Simulation summary

- L12 Ni3Sn (Pm-3m): LAK density of states within about 0.2 eV of the Fermi energy 0.728 states/eV per atom, avg. Fermi velocity v_F 1.423 10⁵ m/s
- Rh5Zn (P4/mmm, #123), +1.6% isotropic strain within the (001) plane: mBEEF density of states within about 0.2 eV of the Fermi energy 1.191 states/eV per atom, strain energy per atom 7.555 meV atom⁻¹, mean in-plane stress σ_∥ (positive = tensile) 5.762 GPa
- FePbF6 (R-3, #148): GGA-PBEsol density of states within about 0.2 eV of the Fermi energy 0.245 states/eV per atom, spin polarization near E_F 100 %, polycrystalline shear modulus in the Voigt-Reuss-Hill approximation 20.34 GPa, VRH-averaged elastic modulus E 51.23 GPa, c11 62.62 GPa, c12 10.43 GPa
- Na3HgF6 (R3, #146), at 16 gigapascals: vdW-DF-cx (remark: doubtful: the average over energy may be far from the value at the Fermi level itself, and can even change the other way) density of states within about 0.2 eV of the Fermi energy 0.909 states/eV per atom
- CaMgAu2Sn (I-4m2, #119): HSE density of states within about 0.2 eV of the Fermi energy 0.476 states/eV per atom
- MnCo4InGa2 (Pmmm, #47): GGA-PBEsol density of states within about 0.2 eV of the Fermi energy 0.622 states/eV per atom, spin polarization near E_F 41.37 %, polycrystalline shear modulus in the Voigt-Reuss-Hill approximation 67.05 GPa, VRH-averaged elastic modulus E 179.5 GPa, largest local magnetic moment (spin contribution) 2.779 Bohr magnetons, polycrystalline Poisson's ratio ν (Hill average) 0.339
- TiMo2Si2C5 (R3m), -2% biaxial strain in the (0001) plane: r²SCAN density of states within about 0.2 eV of the Fermi energy 0.424 states/eV per atom, strain energy per atom 12.04 meV atom⁻¹, mean in-plane stress σ_∥ (positive = tensile) -8.234 GPa
- PdIn (P63/mmc, #194): r²SCAN density of states within about 0.2 eV of the Fermi energy 0.351 states/eV per atom, avg. Fermi velocity v_F 8.993 10⁵ m/s, intraband plasma frequency ω_p (isotropic average) 7.103 eV, Drude ħω_p (ab-plane component) 7.881 eV, c-axis Drude plasma frequency 5.208 eV, ⟨ρλ⟩ (orientational average) 10.98 10⁻¹⁶ Ω m²
- Sn2SiGe2 (R3m), at 8 GPa: r²SCAN density of states within about 0.2 eV of the Fermi energy 0.103 states/eV per atom
- Sc2ZrIn (P4/mmm, #123), +2% biaxial strain in (001), no Poisson relaxation: GGA-PBEsol density of states within about 0.2 eV of the Fermi energy 0.992 states/eV per atom, avg. Fermi velocity v_F 2.864 10⁵ m/s, strain energy per atom 8.251 meV atom⁻¹, mean in-plane stress σ_∥ (positive = tensile) 3.034 GPa
- Cd2SnPbAs4 (I-42m, #121): r2SCAN+SOC density of states within about 0.2 eV of the Fermi energy 0.086 states/eV per atom
- YRuAl (P-6m2, #187): r2SCAN+SOC density of states within about 0.2 eV of the Fermi energy 0.594 states/eV per atom, avg. Fermi velocity v_F 5.019 10⁵ m/s
- Ca2BiSb2 (Immm, #71), +2.4% biaxial strain in (100), no Poisson relaxation: SCAN density of states within about 0.2 eV of the Fermi energy 0.428 states/eV per atom
- Zr2RuVN4 (P3m1), on the lattice of Zr2NbVN4: DFT-LDA density of states within about 0.2 eV of the Fermi energy 0.511 states/eV per atom
- HfZr2WN4 (Pmm2): r²SCAN density of states within about 0.2 eV of the Fermi energy 0.355 states/eV per atom
- body-centered cubic vanadium, +1.5% [111] uniaxial strain: AM05 (remark: doubtful: the average over energy may be far from the value at the Fermi level itself, and can even change the other way) density of states within about 0.2 eV of the Fermi energy 1.745 states/eV per atom
- TiPtS3Se (P3m1, #156): optPBE-vdW density of states within about 0.2 eV of the Fermi energy 0.759 states/eV per atom, spin polarization near E_F 29.21 %, polycrystalline shear modulus in the Voigt-Reuss-Hill approximation 10.62 GPa, VRH-averaged elastic modulus E 29.21 GPa, c11 96.49 GPa, c12 44.17 GPa
- ZrTiTe4 (P2/m), -1% uniaxial strain along [001]: rVV10 (remark: doubtful) density of states within about 0.2 eV of the Fermi energy 0.380 states/eV per atom
- Zr4CN3 (I4/mmm, #139): r2SCAN+rVV10+SOC density of states within about 0.2 eV of the Fermi energy 0.274 states/eV per atom
- MgSc2Ru (P4/mmm, #123), keeping the MgSc2Zr lattice: HSE density of states within about 0.2 eV of the Fermi energy 0.306 states/eV per atom, avg. Fermi velocity v_F 5.093 10⁵ m/s
- TiTaGe (I4/mmm, #139): r2SCAN+rVV10 density of states within about 0.2 eV of the Fermi energy 0.493 states/eV per atom
- MgLaCu2Al (I-4m2, #119): HSEsol density of states within about 0.2 eV of the Fermi energy 0.624 states/eV per atom
- InSbTe3 (R3m, #160): vdW-DF-cx density of states within about 0.2 eV of the Fermi energy 0.095 states/eV per atom
- MoRh2Al (P4/mmm, #123): DFT-LDA density of states within about 0.2 eV of the Fermi energy 0.376 states/eV per atom, avg. Fermi velocity v_F 5.380 10⁵ m/s
- LiMoOsGa (F-43m, #216): GGA-PBEsol density of states within about 0.2 eV of the Fermi energy 0.135 states/eV per atom, polycrystalline shear modulus in the Voigt-Reuss-Hill approximation 85.56 GPa, VRH-averaged elastic modulus E 225.4 GPa, c11 268.0 GPa, c12 174.4 GPa, c44 128.0 GPa
- LaNiP (I41md, #109), keeping the LaNiAs lattice: OFR2 density of states within about 0.2 eV of the Fermi energy 0.498 states/eV per atom
- NaGaVO4 (I-4, #82): DFT-LDA density of states within about 0.2 eV of the Fermi energy 0.617 states/eV per atom, spin polarization near E_F 99.91 %, largest local magnetic moment (spin contribution) 0.877 Bohr magnetons
- MoRu3Al2 (P4/mmm, #123), keeping the MoRu3Si2 lattice: GGA-PBEsol density of states within about 0.2 eV of the Fermi energy 0.668 states/eV per atom
- Ag7Sn (Fm-3m, #225), +1.5% isotropic strain within the (111) plane: r²SCAN density of states within about 0.2 eV of the Fermi energy 0.249 states/eV per atom, strain energy per atom 4.117 meV atom⁻¹, mean in-plane stress σ_∥ (positive = tensile) 2.362 GPa
- FeCo4Mn (P6/mmm, #191), -2.4% [0001] uniaxial strain: r²SCAN (remark: doubtful) density of states within about 0.2 eV of the Fermi energy 0.884 states/eV per atom, spin polarization near E_F -51.86 %, largest local magnetic moment (spin contribution) 3.734 Bohr magnetons, strain energy per atom -19.92 meV atom⁻¹, uniaxial stress (tension positive) -8.418 GPa
- In2GaTe3 (P-3m1), -1% biaxial strain in the (0001) plane: DFT-LDA density of states within about 0.2 eV of the Fermi energy 0.394 states/eV per atom
- HfV2S3Se3 (P3m1, #156): rev-vdW-DF2 density of states within about 0.2 eV of the Fermi energy 0.450 states/eV per atom, spin polarization near E_F 69.84 %, largest local magnetic moment (spin contribution) 1.131 Bohr magnetons